HSE06 gives substitutional S on the Te site in Cd3MgTe4 (P-43m, #215) (site fraction 1/16) a theoretical largest energy gap near the Fermi level of 1.945 eV and a theoretical gap between the highest occupied and lowest unoccupied levels of 1.945 eV.
HSE06 predicts that a neutral C vacancy in Sc2Y2CSb2 (I4/mmm, #139) (35-atom simulation cell, with respect to the elemental phases) (remark: doubtful: it includes the strain energy of another functional's geometry) has an E_f of 1.86 eV.
PBEsol gives Al2NP (R3m, #160) a volume of 14.9 A^3/atom.
HSE06 gives the (100) surface of LaNiRuGe2 (I-4m2) (10.2 Å film) (remark: doubtful: it includes the strain energy of another functional's geometry) a γ_surf of 1.52 J m⁻².
PBEsol predicts that a neutral C-on-Si antisite (next to 1 C) in GeSi4C (Imm2) (30-atom cell) has an average DOS within approximately ±0.4 eV of the Fermi level of 0.053 states/eV per atom.
r2SCAN+SOC predicts that the (100) Mo4W3Ta surface (Immm, #71) (7.9-Å-thick slab) has a vacuum work function of 4.14 eV.
HSE06 gives neutral antisite Te on the Ge sublattice in Ba2GeTe2F2 (P-4m2, #115) (28-atom simulation cell) a theoretical largest energy gap near the Fermi level of 1.042 eV and a theoretical gap between the highest occupied and lowest unoccupied levels of 1.042 eV.
SevenNet-0 (machine-learned potential) predicts that Te2SeSO8 (Cm, #8) has a volume of 16.5 A^3/atom.
r2SCAN gives a neutral Al vacancy (site 1 of 2) in Al3MoNb12 (Pmmm, #47) (32-atom simulation cell) an average outward movement of the atoms coordinating the defect site of 0.023 Å and a largest host-atom relaxation distance of 0.051 Å.
PBEsol gives the (100) orthorhombic CrB surface (5.8-Å-thick slab) a mean nearest-neighbour (NN) spacing of 1.921 Å, a height difference between the highest and lowest nuclei in the film of 4.353 Å and a min. internuclear distance of 1.731 Å.
PET-OMat-S+D3(BJ) (machine-learned potential) gives a neutral H interstitial in Lu2Te3 (Fddd, #70) (tellurium-rich, 40 atoms/cell) an E_f of 0.94 eV.
r2SCAN+SOC predicts that Sr substituting for Ba in Ba2LaPd4Sn3 (C222) (1 in 6) has an average DOS within approximately ±0.4 eV of the Fermi level of 0.568 states/eV per atom.
HSE06 gives Pt6MoCr (P-6m2, #187) a magnetization M of 0.54 μB per atom.
HSE06 gives substitutional In on the Ga site in Al4Ga2P3Sb3 (P-4m2, #115) (dopant: In, 12.5%) a theoretical largest energy gap near the Fermi level of 1.015 eV and a theoretical gap between the highest occupied and lowest unoccupied levels of 1.015 eV.
r2SCAN+rVV10 gives the (11-20) LaSrTeSe surface (R3m, #160) (6.6-Å-thick slab) a γ_surf of 0.89 J m⁻².
HSE12 gives a sheet of Ga6Te4SeS (Cm, #8) (thickness 1 layer) (remark: doubtful) an ionization energy of 5.89 eV.